We ran MEAM (force field) on the (100) surface of MnFe2Ni3 in C2/m (11.1 Å film) and found that its γ_surf is 2.08 J/m².

When a neutral La interstitial in LaZr2Ga2 in I4/mmm (25-atom cell, from the pure elements) is calculated with r2SCAN+SOC (remark: doubtful: it includes the strain energy of another functional's geometry), the energy of formation is 2.87 eV.

We ran HSE on trigonal CoAg₃Cu₂(112̄0) in P3m1 (4.1 Å film) (remark: doubtful) and found that its DOS near E_F (about ±0.2 eV) is 0.243 states/eV per atom.

We ran GGA-PBEsol on Hf substituting for Ba (site 2 of 3) in Ba4Ta2O9 in P63/m (1 in 8) (remark: doubtful) and found that its net μ_spin per cell is 0.248 μB and its maximum spin magnetic moment on a single atom is 0.053 μB.

When tetragonal BaAg₃In(100) in I4mm (5.0 Å film) is calculated with r²SCAN, the WF is 3.25 eV.

When orthorhombic NaLiTe(010) in Pnma (4.6 Å film) is calculated with GGA-PBEsol, the calculated direct gap E_g,dir is 2.042 eV.

When monoclinic Ca₃Pd₂Au₇(100) in C2/m (13.5 Å film) is calculated with HSE, the DOS near E_F (about ±0.2 eV) is 0.315 states/eV per atom.

We ran r²SCAN on pyrite-type rhodium(IV) oxide(110) (6.8 Å film) and found that its γ_surf is 1.93 J/m².